Calculated properties

Calculations on Zr₂IrNi₃Si₄ (#115) (-0.5% biaxial strain parallel to (001)) with GGA-PBEsol yield a mean atomic volume of 13.8 Å3/atom.
With GGA-PBEsol, we obtain for CuAlSiTe₄ (#82) ((001) in-plane biaxial strain of -3%, no out-of-plane cell relaxation) a calculated lowest direct band-gap energy E_dir of 0.910 eV.